Q: What does PBEsol give for SnCd4Se5 [I4/mmm]?
A: The lowest optical phonon at the zone centre (negative if imaginary) is 32.60 cm⁻¹.

Q: What does PET-OMAD-S (machine-learned potential) give for GaZn2CuS4 [I-4]?
A: The lowest optical phonon at the zone centre (negative if imaginary) is 85.76 cm⁻¹.

Task: estimate the r2SCAN result for Zn4Mg4S7Se [P3m1].
Answer: lowest optical phonon at the zone centre (negative if imaginary) 27.71 cm⁻¹, mean lattice thermal conductivity at 300 K 11.73 W/(m K), lattice thermal conductivity across the c axis at 300 K 13.85 W/(m K), lattice thermal conductivity along the c axis at 300 K 7.504 W/(m K) and mean lattice thermal conductivity at 300 K with a single isotope of each element 12.24 W/(m K)

Task: estimate the LDA result for iodine(V) fluoride (IF5) [Cmc2_1].
Answer: lowest optical phonon at the zone centre (negative if imaginary) -60.02 cm⁻¹

Q: What does HSE06 give for GaIn3ScN5 [R3m] (biaxially strained by -0.75% in the (0001) plane)?
A: The lowest optical phonon at the zone centre (negative if imaginary) is 52.80 cm⁻¹.

Q: What does PBEsol give for In2Sc2S [R-3m] (uniaxial strain ε = -1% along [11-20])?
A: The lowest optical phonon at the zone centre (negative if imaginary) is 47.53 cm⁻¹.

Q: What does HSE06 give for MgPb2BaO [P4/mmm]?
A: The lowest optical phonon at the zone centre (negative if imaginary) is -165.8 cm⁻¹.

Q: What does r2SCAN give for Mg2Cd2SeTe3 [Fmm2]?
A: The lowest optical phonon at the zone centre (negative if imaginary) is 45.91 cm⁻¹, the mean lattice thermal conductivity at 300 K is 5.117 W/(m K) and the mean lattice thermal conductivity at 300 K with a single isotope of each element is 5.240 W/(m K).

Task: estimate the PBEsol result for Al3CuZn2 [P-3m1].
Answer: lowest optical phonon at the zone centre (negative if imaginary) 59.71 cm⁻¹

Task: estimate the PET-OMat-S (machine-learned potential) result for Zn3HgMg2Te6 [P3m1].
Answer: lowest optical phonon at the zone centre (negative if imaginary) 19.36 cm⁻¹, mean lattice thermal conductivity at 300 K 2.279 W/(m K), lattice thermal conductivity across the c axis at 300 K 2.684 W/(m K), lattice thermal conductivity along the c axis at 300 K 1.467 W/(m K) and mean lattice thermal conductivity at 300 K with a single isotope of each element 2.327 W/(m K)

Q: What does r2SCAN give for Cd2Ni3W [P4/mmm]?
A: The lowest optical phonon at the zone centre (negative if imaginary) is 73.17 cm⁻¹.

Q: What does PBEsol give for Al6ScY2 [P6/mmm]?
A: The lowest optical phonon at the zone centre (negative if imaginary) is 136.6 cm⁻¹, the resistivity from phonons at 300 K (in the basal plane) is 22.67 μΩ cm, the resistivity from phonons at 300 K (along c) is 13.59 μΩ cm, the electron-phonon coupling constant λ is 0.275 and the electrons' mean free path at 300 K is 10.01 nm.